{"formula": "Al2B4P5N", "sg": "Cm", "xc": "PET-MAD-S 1.6 (machine-learned potential)", "formation energy [eV per atom]": -0.45}